First-principles data

We ran HSE06 on rock-salt BaO in Fm-3m (under biaxial strain of +1% in the (001) plane, other dimensions fixed) and found that its computed E_gap is 3.28 eV. In the lab, unstrained BaO (rocksalt, Fm-3m) shows a band gap of 4.0 eV.
We ran HSE06 on stannite Cu2ZnSiTe4 in I-42m and found that its computed E_gap is 1.11 eV. Experimentally, it has a band gap of 1.47 eV (stannite, 300 K, direct).